DFT results

EAM (force field) predicts that PtCu₃ in P6₃/mmc, #194 has an energy relative to the Pm-3m structure of 1.96 meV/atom.
RPA@r2SCAN predicts that PtPd₃ in P6̄m2, #187 has an energy relative to the Pm-3m structure of 18.63 meV/atom.
WC predicts that KTaO₃ in Cmmm, #65 (remark: doubtful: it includes the strain energy of another functional's geometry) has an energy relative to the Pm-3m structure of 40.83 meV/atom.
GFN1-xTB (tight binding) predicts that Ni₃Si in I4/mmm, #139 (remark: doubtful: it relaxed to a cell whose proportions differ from the given one's by over 8%) has an energy relative to the Pm-3m structure of 45.35 meV/atom.
r2SCAN+rVV10 predicts that Ti₃In in Pmmn, #59 (remark: doubtful: it includes the strain energy of another functional's geometry) has an energy relative to the Pm-3m structure of -18.06 meV/atom.